Computed values

We ran DFT-HSE06 on orthorhombic Ni4Sc3Si4 (space group Immm) (r2SCAN-optimized geometry with lattice parameters a < b < c) and found that its Fermi velocity averaged over the Fermi surface is 4.68 ×10⁵ m/s. We ran rev-vdW-DF2//r2SCAN+rVV10 on the reaction O-H* + BuCN → O-(BuCN·H)* (BuCN = pentanenitrile) on amorphous HfO2 surface bearing 6.7 OH groups per nm² (simulation cell cross-section 1.19 nm²) (remark: not checked against measurements; one patch of a glass that a learned potential made) and found that its ΔE, separated reactants → adsorbed products is -1.00 eV. We ran harmonic transition-state theory on RPBE//rev-vdW-DF2 on the reaction SiO* → O* + Si* on Si-terminated hexagonal MoSi2(10-11) and found that its 200 °C forward rate constant, log10(k/s⁻¹) is 8.3, its 300 °C forward rate constant, log10(k/s⁻¹) is 9.0, its 400 °C forward rate constant, log10(k/s⁻¹) is 9.6, its log10 k_b (s⁻¹ per site, unit coverages) at 300 °C is 5.3 and its reactive sticking coefficient at 300 °C (log10) is 0.0. When the reaction CCHCCH2O* → CCHCCHO* + H* on Ru(10-11) is calculated with optB88-vdW//rev-vdW-DF2 (remark: the same calculation in rev-vdW-DF2 missed its lab check), the intrinsic activation energy of the surface step, from the adsorbed reactant is 0.53 eV.